a-HfO2 (6.7 OH/nm²), Hf(NO3)4 adsorbed on a full inhibitor layer of aniline (bound by aniline + OH* → C6H6N* + H2O; 4.2 per nm²), surface cell area 1.19 nm², p = 10 Pa by transition-state theory on HSE06-D3(BJ)//r2SCAN+rVV10 (remark: not checked against measurements; one patch of a glass that a learned potential made; with estimated vibrations) => log10 of the fractional coverage of physisorbed or chemisorbed intact molecules in equilibrium with the gas at 250 °C, not counting reactions -9.7
clean (110) surface of tungsten, HfCl4 adsorbed on a full inhibitor layer of pinacolborane (bound by HBpin → BC6H12O2* + ½ H2; 2.7 per nm²), less one molecule per cell,, surface cell area 1.48 nm², p = 10 Pa by transition-state theory on r2SCAN+rVV10 (remark: not checked against measurements; the inhibitors move aside, over an unknown barrier; with estimated vibrations) => log10 of the fractional coverage of physisorbed or chemisorbed intact molecules in equilibrium with the gas at 250 °C, not counting reactions 0.0
low-cristobalite SiO2(101) carrying 4.9 surface-bound Cl per nm², MoOCl4 adsorbed, surface cell area 1.63 nm², p = 10 Pa by transition-state theory on optB88-vdW//r2SCAN+rVV10 (remark: not checked against measurements) => log10 of the fractional coverage of physisorbed or chemisorbed intact molecules in equilibrium with the gas at 250 °C, not counting reactions -7.9
bare TiN(100), tricarbonyl(trimethylenemethane)ruthenium adsorbed on a full inhibitor layer of pinacolborane (bound by HBpin → HBpin*; 2.2 per nm²), less one molecule per cell,, 1.78 nm² cell, gas at 10 Pa by transition-state theory on optB88-vdW//r2SCAN+rVV10 (remark: not checked against measurements; its electronic state is in doubt; the inhibitors move aside, over an unknown barrier; with estimated vibrations) => log10 of the fractional coverage of physisorbed or chemisorbed intact molecules in equilibrium with the gas at 250 °C, not counting reactions -2.7